Computed values

Formula	Space group	Theory	Sommerfeld constant γ [mJ/(mol K²)]
SrAu4Cd2	I4/mmm	PBEsol with the coupling to phonons	5.98
tetragonal Pd$_{4}$PtAlI$_{2}$	I4/mmm	PBEsol with the coupling to phonons	6.92
tetragonal RbIrAs	P4/nmm	PBEsol with the coupling to phonons	5.60
trigonal HfTaNb$_{4}$	P$\bar{3}$m1	PBEsol with the coupling to phonons	48.33
hexagonal ThCd$_{2}$	P6/mmm	PBEsol with the coupling to phonons	8.01
LiLuTl6	Fm-3m	PBEsol with the coupling to phonons	15.26
cubic LuNiPb	F$\bar{4}$3m	PBEsol with the coupling to phonons	13.00
cubic LiCoGa$_{2}$	Fm$\bar{3}$m	PBEsol with the coupling to phonons	6.64